Calculated properties

compound  space group  theory  atomic volume [Å³ per atom]
cubic RbPbI3  Pm-3m  PET-OMAD-S (machine-learned potential)  48.5